Relaxed structures from a DFT study of Cu on Zn's site at the Se core of the 30° Shockley partial in ZnSe (F-43m)

They can include metastable forms and reference structures, such as a clean host or a free molecule. Learned potentials proposed many of the starting structures, and made any amorphous part.

The defect in the dipole's cell (CuSe288Zn287, charge +1), relaxed in r2SCAN:
576
Lattice="21.4935 -19.6491 0.9503 20.2659 19.6491 -1.1305 0 0 16.0278" pbc="T T T"
Se 11.008 9.368 -0.533
Zn 27.238 10.254 -0.523
Se 27.236 12.685 -0.484
Se 15.695 6.122 -0.376
Zn 24.957 6.973 -0.411
Se 17.988 9.388 -0.376
Se 24.938 9.413 -0.429
Zn 13.33 10.178 -0.435
Zn 20.301 10.208 -0.374
Se 13.354 12.654 -0.433
Se 20.309 12.662 -0.352
Zn 15.683 13.46 -0.361
Zn 22.623 13.491 -0.385
Zn 22.725 3.685 -0.267
Se 22.665 6.131 -0.348
Zn 18.008 6.931 -0.343
Se 22.654 15.942 -0.313
Zn 18.07 16.76 -0.266
Se 25.247 -0.427 -0.069
Zn 13.711 0.442 -0.053
Zn 20.604 0.408 -0.087
Zn 27.49 0.464 -0.093
Se 16.16 -3.686 0.134
Zn 18.451 -2.863 0.077
Zn 25.428 -2.885 0.121
Se 30.204 -3.633 0.233
Se 13.915 -6.955 0.32
Se 27.867 -6.959 0.251
Zn 30.186 -6.138 0.327
Zn 11.531 -2.847 0.263
Zn 9.292 -6.174 0.53
Se 9.276 -3.747 0.596
Zn 32.554 -2.917 0.575
Se 37.228 -3.722 0.663
Zn 4.703 -2.869 0.757
Se 39.69 -0.427 0.812
Se 4.782 -0.415 0.895
Se 32.769 -0.419 0.856
Cu 9.465 0.245 0.885
Zn 37.411 0.416 0.859
Zn 2.513 0.437 0.962
Se 37.582 2.865 1.059
Zn 5.125 3.673 1.204
Zn 33.082 3.799 1.202
Se 33.066 6.215 1.27
Zn 30.742 0.67 1.402
Se 9.867 2.663 1.41
Zn 7.525 6.883 1.407
Se 30.754 3.036 1.452
Se 12.169 6.043 1.543
Zn 28.412 7.033 1.459
Se 28.409 9.458 1.469
Zn 26.077 13.498 1.532
Zn 12.183 3.541 1.61
Se 26.133 6.161 1.589
Zn 14.485 6.885 1.617
Se 14.492 9.361 1.576
Se 21.466 9.395 1.627
Zn 16.812 10.183 1.625
Zn 23.771 10.225 1.582
Se 16.835 12.648 1.642
Se 23.768 12.668 1.609
Se 16.956 2.854 1.727
Se 23.9 2.857 1.745
Zn 19.255 3.67 1.748
Zn 26.161 3.725 1.662
Se 19.188 6.123 1.666
Zn 21.491 6.945 1.654
Zn 19.157 13.474 1.657
Se 19.205 15.933 1.729
Zn 21.528 16.775 1.706
Se 21.782 -0.42 1.931
Se 28.709 -0.41 1.935
Zn 17.134 0.406 1.908
Zn 24.063 0.413 1.916
Se 14.851 -0.415 1.954
Se 24.255 -16.766 2.113
Zn 19.64 -15.943 2.136
Se 19.627 -3.681 2.089
Se 26.64 -3.681 2.146
Zn 14.972 -2.86 2.12
Zn 21.928 -2.871 2.081
Se 19.702 -13.493 2.208
Se 26.665 -13.512 2.23
Zn 22.026 -12.672 2.192
Se 22.043 -10.215 2.21
Zn 17.416 -9.387 2.244
Zn 24.365 -9.411 2.229
Se 17.383 -6.944 2.22
Se 24.356 -6.947 2.191
Zn 26.677 -6.157 2.237
Zn 19.691 -6.131 2.175
Zn 28.962 -2.899 2.192
Zn 15.123 -12.637 2.29
Se 29.023 -10.278 2.32
Se 15.103 -10.204 2.321
Zn 12.745 -6.121 2.32
Se 12.692 -3.692 2.259
Zn 31.339 -9.451 2.405
Se 31.353 -6.961 2.35
Zn 10.458 -9.382 2.48
Se 10.444 -6.953 2.526
Zn 33.687 -6.185 2.515
Se 33.733 -3.702 2.581
Zn 8.102 -2.824 2.571
Se 5.816 -3.716 2.738
Zn 36.085 -2.904 2.67
Se 8.173 -0.421 2.686
Se 36.234 -0.435 2.849
Zn 40.852 0.421 2.827
Zn 5.948 0.409 2.918
Zn 33.991 0.464 2.882
Se 1.375 -0.415 2.961
Zn 36.477 3.719 3.075
Se 6.27 2.851 3.215
Se 34.151 2.891 3.184
Zn 31.911 7.032 3.291
Zn 8.69 3.482 3.39
Se 8.682 6.009 3.41
Se 29.592 6.238 3.448
Zn 29.555 3.829 3.471
Zn 10.992 6.874 3.523
Se 11.004 9.362 3.471
Zn 27.239 10.264 3.484
Se 27.234 12.696 3.522
Se 13.442 2.807 3.645
Se 15.691 6.108 3.63
Zn 24.958 6.977 3.596
Se 17.987 9.384 3.631
Se 24.94 9.417 3.578
Zn 13.327 10.175 3.57
Zn 20.3 10.207 3.632
Se 13.352 12.653 3.573
Zn 15.682 13.46 3.645
Zn 22.625 13.495 3.623
Se 27.336 2.889 3.671
Zn 15.738 3.645 3.709
Zn 22.726 3.686 3.741
Se 22.667 6.133 3.659
Zn 18.002 6.925 3.662
Se 20.31 12.662 3.655
Se 22.659 15.945 3.696
Zn 18.07 16.76 3.741
Se 11.395 -0.489 3.812
Se 20.44 2.854 3.764
Se 18.315 -0.415 3.925
Se 25.248 -0.427 3.937
Zn 20.602 0.407 3.917
Zn 27.491 0.464 3.913
Zn 13.62 0.336 3.965
Se 20.77 -16.776 4.131
Zn 23.104 -15.945 4.119
Se 16.147 -3.68 4.132
Se 23.12 -3.684 4.098
Zn 18.442 -2.863 4.081
Zn 25.429 -2.886 4.128
Se 23.173 -13.489 4.192
Zn 18.566 -12.663 4.22
Zn 25.506 -12.686 4.226
Se 18.568 -10.215 4.243
Se 25.53 -10.22 4.237
Zn 20.884 -9.4 4.214
Se 20.862 -6.947 4.182
Zn 16.212 -6.121 4.222
Zn 23.176 -6.143 4.186
Se 30.204 -3.63 4.24
Se 16.246 -13.488 4.281
Zn 13.942 -9.382 4.332
Zn 27.862 -9.432 4.304
Se 27.866 -6.951 4.256
Se 13.911 -6.949 4.316
Zn 30.187 -6.135 4.334
Zn 11.558 -2.818 4.301
Se 11.626 -10.192 4.464
Zn 9.268 -6.096 4.53
Se 9.245 -3.666 4.576
Zn 32.555 -2.916 4.583
Se 37.228 -3.722 4.67
Zn 4.711 -2.867 4.767
Se 39.689 -0.427 4.82
Se 4.809 -0.412 4.915
Se 32.771 -0.418 4.864
Zn 37.411 0.417 4.867
Zn 2.536 0.432 4.974
Se 37.582 2.866 5.066
Zn 5.106 3.691 5.202
Zn 33.082 3.799 5.209
Se 33.066 6.215 5.275
Zn 30.743 0.67 5.41
Zn 7.518 6.899 5.378
Se 9.908 2.771 5.46
Se 30.755 3.035 5.459
Se 12.188 6.093 5.548
Zn 28.412 7.034 5.465
Se 28.407 9.459 5.474
Zn 26.084 13.512 5.541
Zn 12.219 3.618 5.599
Se 26.133 6.161 5.595
Zn 14.506 6.907 5.621
Se 14.5 9.377 5.582
Se 21.467 9.397 5.634
Zn 16.82 10.191 5.631
Zn 23.773 10.231 5.588
Se 16.839 12.654 5.649
Se 23.774 12.676 5.617
Se 16.954 2.852 5.732
Zn 26.162 3.725 5.669
Se 19.187 6.124 5.673
Zn 21.49 6.947 5.661
Zn 19.16 13.478 5.664
Se 19.207 15.936 5.736
Zn 21.53 16.778 5.713
Zn 10.29 0.3 5.768
Se 23.901 2.856 5.752
Zn 19.252 3.671 5.754
Se 21.783 -0.42 5.935
Se 28.709 -0.41 5.942
Zn 17.141 0.404 5.916
Zn 24.063 0.412 5.921
Se 14.868 -0.426 5.963
Se 24.248 -16.766 6.119
Zn 19.641 -15.942 6.143
Se 19.626 -3.681 6.092
Zn 14.979 -2.865 6.139
Zn 21.927 -2.872 6.086
Se 19.703 -13.492 6.216
Se 26.659 -13.498 6.232
Zn 22.028 -12.671 6.201
Se 22.043 -10.215 6.218
Zn 17.415 -9.387 6.25
Zn 24.366 -9.411 6.237
Se 17.382 -6.945 6.222
Se 24.356 -6.948 6.199
Zn 26.677 -6.157 6.247
Zn 19.69 -6.131 6.18
Se 26.64 -3.681 6.154
Zn 28.961 -2.898 6.199
Zn 15.123 -12.637 6.295
Se 29.022 -10.265 6.316
Se 15.102 -10.204 6.324
Zn 12.748 -6.145 6.331
Se 12.703 -3.722 6.272
Zn 31.342 -9.45 6.409
Se 31.354 -6.959 6.356
Zn 10.453 -9.374 6.475
Se 10.433 -6.944 6.507
Zn 33.689 -6.184 6.522
Se 33.734 -3.701 6.588
Zn 8.143 -2.847 6.641
Zn 36.087 -2.903 6.678
Se 5.835 -3.7 6.75
Zn 40.855 0.421 6.834
Se 8.21 -0.429 6.887
Se 36.238 -0.435 6.859
Zn 5.979 0.46 6.914
Zn 33.994 0.464 6.89
Se 1.378 -0.412 6.968
Zn 36.478 3.721 7.082
Se 6.276 2.892 7.209
Se 34.152 2.891 7.191
Zn 31.908 7.033 7.294
Zn 8.673 3.628 7.384
Se 8.67 6.102 7.409
Zn 29.555 3.829 7.478
Se 29.591 6.237 7.454
Zn 11.005 6.891 7.536
Se 11.01 9.377 7.481
Zn 27.237 10.259 7.491
Se 27.235 12.69 7.529
Se 13.451 2.835 7.645
Se 15.693 6.116 7.638
Zn 24.957 6.975 7.602
Se 17.988 9.387 7.638
Se 24.938 9.415 7.584
Zn 13.332 10.183 7.578
Zn 20.302 10.21 7.639
Se 13.356 12.658 7.581
Zn 22.626 13.497 7.63
Se 27.336 2.889 7.678
Zn 15.756 3.656 7.719
Zn 22.726 3.686 7.747
Se 22.666 6.132 7.665
Zn 18.005 6.929 7.671
Se 20.312 12.664 7.662
Zn 15.686 13.463 7.653
Se 22.662 15.947 7.702
Zn 18.074 16.761 7.749
Se 20.44 2.855 7.77
Se 11.456 -0.463 7.906
Se 18.326 -0.417 7.931
Se 25.246 -0.427 7.944
Zn 20.609 0.407 7.924
Zn 27.49 0.463 7.92
Zn 13.706 0.398 7.964
Se 20.771 -16.775 8.139
Zn 23.104 -15.945 8.128
Se 16.159 -3.69 8.141
Se 23.117 -3.684 8.105
Zn 18.449 -2.864 8.088
Zn 25.427 -2.886 8.135
Se 23.176 -13.489 8.201
Zn 18.566 -12.662 8.227
Zn 25.511 -12.686 8.238
Se 25.532 -10.22 8.247
Zn 20.883 -9.4 8.222
Se 20.86 -6.946 8.189
Zn 16.215 -6.13 8.228
Zn 23.174 -6.143 8.193
Se 30.204 -3.631 8.246
Se 16.246 -13.486 8.289
Se 18.566 -10.214 8.25
Zn 13.942 -9.393 8.339
Zn 27.866 -9.44 8.314
Se 13.915 -6.963 8.325
Se 27.867 -6.955 8.264
Zn 30.187 -6.135 8.34
Zn 11.548 -2.871 8.279
Se 11.622 -10.191 8.462
Zn 9.285 -6.147 8.543
Se 9.269 -3.725 8.61
Zn 32.554 -2.916 8.589
Se 37.232 -3.719 8.678
Zn 4.714 -2.856 8.77
Se 39.699 -0.426 8.832
Se 4.811 -0.403 8.902
Se 32.769 -0.418 8.87
Zn 37.418 0.417 8.876
Zn 2.54 0.433 8.981
Zn 9.434 0.3 9.073
Se 37.584 2.866 9.074
Zn 5.115 3.684 9.219
Zn 33.082 3.8 9.215
Se 33.065 6.216 9.279
Zn 30.741 0.67 9.416
Se 9.825 2.764 9.393
Zn 7.519 6.899 9.419
Se 30.754 3.035 9.465
Zn 28.411 7.03 9.471
Se 28.407 9.454 9.481
Zn 26.079 13.501 9.547
Zn 12.185 3.548 9.608
Se 12.169 6.048 9.553
Se 26.132 6.159 9.602
Zn 14.485 6.888 9.628
Se 14.494 9.364 9.589
Se 21.465 9.395 9.641
Zn 16.814 10.184 9.639
Zn 23.771 10.226 9.595
Se 23.77 12.669 9.623
Se 16.959 2.852 9.74
Zn 26.161 3.724 9.676
Se 19.188 6.124 9.68
Zn 21.491 6.946 9.668
Se 16.838 12.65 9.656
Zn 19.16 13.476 9.671
Se 19.212 15.935 9.744
Zn 21.536 16.777 9.721
Se 23.9 2.855 9.759
Zn 19.256 3.671 9.761
Se 21.783 -0.42 9.946
Se 28.708 -0.411 9.949
Zn 17.154 0.404 9.92
Zn 24.063 0.411 9.93
Se 14.885 -0.427 9.964
Se 24.252 -16.765 10.127
Se 19.625 -3.681 10.103
Zn 14.979 -2.87 10.135
Zn 21.927 -2.872 10.095
Zn 19.643 -15.943 10.152
Se 19.704 -13.493 10.223
Se 26.662 -13.503 10.247
Zn 22.029 -12.673 10.208
Se 22.044 -10.216 10.226
Zn 24.367 -9.412 10.246
Se 17.38 -6.943 10.234
Se 24.356 -6.948 10.206
Zn 19.688 -6.131 10.188
Se 26.64 -3.682 10.16
Zn 28.961 -2.899 10.206
Zn 15.122 -12.636 10.304
Se 29.022 -10.265 10.335
Se 15.101 -10.204 10.336
Zn 17.414 -9.386 10.258
Zn 26.677 -6.158 10.253
Zn 12.752 -6.143 10.333
Se 12.707 -3.722 10.272
Zn 31.34 -9.445 10.419
Se 31.354 -6.956 10.364
Zn 10.458 -9.391 10.485
Se 10.446 -6.966 10.525
Zn 33.689 -6.182 10.529
Se 33.733 -3.7 10.595
Zn 8.124 -2.85 10.629
Zn 36.086 -2.902 10.683
Se 5.823 -3.715 10.754
Zn 40.87 0.419 10.846
Se 36.234 -0.434 10.862
Zn 5.997 0.388 10.918
Zn 33.991 0.465 10.895
Se 8.207 -0.481 10.971
Se 1.399 -0.413 10.986
Zn 36.477 3.72 11.089
Se 6.265 2.844 11.222
Se 34.15 2.892 11.197
Zn 31.911 7.027 11.302
Zn 8.66 3.521 11.399
Se 8.676 6.033 11.428
Zn 29.554 3.827 11.485
Se 29.591 6.235 11.461
Zn 10.994 6.879 11.534
Se 11.005 9.366 11.484
Zn 27.238 10.253 11.497
Se 27.235 12.683 11.535
Se 13.437 2.802 11.649
Se 15.689 6.107 11.642
Zn 24.957 6.973 11.61
Se 17.987 9.384 11.645
Se 24.937 9.412 11.591
Zn 13.328 10.178 11.582
Zn 20.3 10.208 11.646
Se 13.353 12.654 11.587
Zn 22.627 13.495 11.637
Se 27.335 2.888 11.685
Zn 15.735 3.645 11.717
Se 22.665 6.131 11.673
Zn 18.002 6.925 11.675
Se 20.312 12.663 11.669
Zn 15.683 13.461 11.658
Se 22.667 15.946 11.712
Se 11.444 -0.518 11.786
Se 20.44 2.854 11.777
Zn 22.726 3.685 11.754
Zn 18.07 16.759 11.753
Se 18.32 -0.415 11.947
Zn 20.605 0.407 11.935
Zn 27.49 0.463 11.927
Se 25.247 -0.428 11.951
Zn 13.654 0.333 11.958
Se 20.775 -16.776 12.147
Zn 23.11 -15.949 12.137
Se 23.119 -3.685 12.112
Zn 18.446 -2.863 12.097
Zn 25.428 -2.887 12.142
Se 23.176 -13.492 12.21
Zn 18.565 -12.662 12.233
Zn 25.51 -12.689 12.249
Zn 20.883 -9.4 12.228
Se 20.861 -6.946 12.195
Zn 16.213 -6.123 12.239
Zn 23.175 -6.144 12.2
Se 16.152 -3.681 12.152
Se 16.245 -13.487 12.296
Se 18.566 -10.214 12.257
Se 25.532 -10.223 12.256
Zn 13.941 -9.385 12.349
Zn 27.863 -9.435 12.326
Se 13.911 -6.952 12.338
Se 27.866 -6.952 12.273
Zn 30.187 -6.135 12.349
Se 30.204 -3.63 12.254
Zn 11.572 -2.847 12.304
Se 11.626 -10.198 12.473
Zn 9.286 -6.155 12.548
Se 9.28 -3.738 12.602
Zn 32.554 -2.916 12.596
Se 37.229 -3.721 12.683
Zn 4.72 -2.864 12.779
Se 39.69 -0.427 12.83
Se 32.769 -0.418 12.877
Zn 37.411 0.418 12.879
Se 4.849 -0.411 12.95
Zn 2.563 0.427 13.006
Se 37.583 2.866 13.08
Zn 5.122 3.672 13.223
Zn 33.082 3.799 13.223
Se 33.065 6.215 13.29
Zn 30.741 0.67 13.424
Zn 7.522 6.888 13.411
Se 9.899 2.768 13.456
Se 30.754 3.035 13.473
Zn 28.412 7.029 13.479
Se 28.408 9.452 13.488
Zn 12.217 3.613 13.603
Se 12.185 6.088 13.558
Se 26.132 6.158 13.609
Zn 14.504 6.905 13.632
Se 14.499 9.375 13.595
Se 21.466 9.396 13.648
Zn 16.818 10.189 13.645
Zn 23.772 10.226 13.602
Se 23.773 12.671 13.631
Zn 26.085 13.496 13.553
Zn 10.284 0.312 13.676
Se 16.952 2.855 13.743
Zn 26.161 3.723 13.683
Se 19.186 6.123 13.687
Zn 21.489 6.946 13.674
Se 16.837 12.653 13.662
Zn 19.158 13.476 13.677
Se 19.204 15.934 13.749
Zn 21.526 16.774 13.724
Se 23.9 2.855 13.767
Zn 19.252 3.671 13.766
Zn 17.143 0.409 13.934
Zn 24.063 0.411 13.937
Se 14.863 -0.422 13.983
Se 21.783 -0.421 13.953
Se 28.709 -0.41 13.957
Se 24.258 -16.77 14.138
Se 19.627 -3.681 14.109
Zn 21.928 -2.872 14.101
Zn 19.642 -15.943 14.157
Se 19.702 -13.492 14.23
Zn 22.027 -12.672 14.214
Se 22.043 -10.216 14.232
Se 17.382 -6.944 14.239
Se 24.356 -6.948 14.213
Zn 19.69 -6.131 14.195
Se 26.64 -3.681 14.169
Zn 14.988 -2.863 14.158
Zn 28.961 -2.899 14.214
Se 26.664 -13.513 14.254
Zn 15.121 -12.636 14.311
Se 29.023 -10.274 14.339
Se 15.101 -10.203 14.343
Zn 17.414 -9.387 14.265
Zn 24.366 -9.412 14.253
Zn 26.677 -6.158 14.262
Se 12.71 -3.711 14.298
Zn 31.341 -9.453 14.425
Se 31.354 -6.963 14.371
Zn 12.749 -6.142 14.353
Zn 10.46 -9.397 14.494
Se 10.447 -6.971 14.533
Zn 33.688 -6.185 14.536
Se 33.733 -3.702 14.602
Zn 8.159 -2.939 14.634
Zn 36.086 -2.904 14.69
Se 5.834 -3.713 14.765
Zn 40.848 0.423 14.844
Se 8.263 -0.506 14.939
Se 36.235 -0.435 14.869
Zn 33.991 0.464 14.903
Se 1.371 -0.416 14.977
Zn 5.994 0.431 14.981
Zn 36.476 3.72 15.095
Se 6.301 2.861 15.232
Se 34.151 2.891 15.205
Zn 31.91 7.031 15.313
Zn 8.71 3.572 15.439
Se 8.681 6.059 15.436
Zn 29.555 3.829 15.493
Se 29.591 6.237 15.47
Zn 11.006 6.881 15.553
Se 13.454 2.861 15.658
Se 27.336 2.889 15.692
Zn 15.765 3.666 15.732
Se 11.45 -0.429 15.822
Se 20.438 2.854 15.783
Se 18.318 -0.415 15.952
Zn 23.106 -15.946 16.142
Se 23.119 -3.684 16.119
Se 20.772 -16.775 16.153
Se 23.176 -13.49 16.215
Zn 18.565 -12.662 16.24
Zn 20.883 -9.399 16.235
Se 20.861 -6.946 16.202
Zn 16.217 -6.128 16.246
Zn 23.174 -6.143 16.207
Se 16.245 -13.487 16.302
Zn 25.511 -12.691 16.253
Se 18.566 -10.214 16.264
Se 25.532 -10.225 16.261
Zn 27.866 -9.444 16.332
Zn 13.941 -9.388 16.357
Se 11.625 -10.193 16.487
